Computed values

Compound	Space group	System	Functional	Remark	Result
tetragonal Ti2PdIn	P4/mmm	-	DFT (PBEsol)	-	density of states within about 0.2 eV of the Fermi level 1.075 states/eV per atom; mean Fermi velocity 3.429 10⁵ m/s; shear modulus (Hill average) 47.03 GPa; Young's modulus (Hill average) 126.7 GPa; elastic constant C11 167.6 GPa; elastic constant C12 128.9 GPa
orthorhombic ordered CsSnBr2.5I0.5	Amm2	-	DFT-LDA	-	formation energy -1.5 eV/atom
cubic Cr6AlGe	Pm-3	same cell size and shape as Mo6AlGe	HSE06 hybrid DFT	-	calculated band gap 0.0 eV
hexagonal BaCaOSe	P63mc	same cell size and shape as BaCaOS	LC-ωPBE	-	calculated smallest direct gap 8.913 eV
rhombohedral Sn2Te3	R-3m	-	r2SCAN meta-GGA	-	density of states within about 0.2 eV of the Fermi level 0.479 states/eV per atom
cubic Au3NbTe4	P-43m	(110)-plane biaxial strain: -2%	HSE06 hybrid DFT	-	calculated band gap 1.4 eV
orthorhombic Ca2SeF2	Fmmm	-	HSE06 hybrid DFT	-	volume 18 Å³/atom
TaCo3Zn2	P4/mmm	-	r2SCAN meta-GGA	-	net magnetic moment 0.6 μB/atom
trigonal Ti3TaGa2C2	P3m1	-	DFT (PBEsol)	without LO-TO splitting	highest zone-center phonon frequency 685 cm-1
orthorhombic Cs4AuBr3	Cmmm	-	rSCAN	doubtful: it includes the strain energy of another functional's geometry	formation energy -1.6 eV/atom
rhombohedral Eu2CuZn	R3m	-	optPBE-vdW	-	density of states within about 0.2 eV of the Fermi level 1.312 states/eV per atom; mean Fermi velocity 2.243 10⁵ m/s; spin polarisation near the Fermi level 43.89 %; largest spin moment on one atom 6.660 μB
rhombohedral Mo2VC2	R-3m	-	DFT (PBEsol)	-	phonon-limited resistivity at 300 K 25 μΩ cm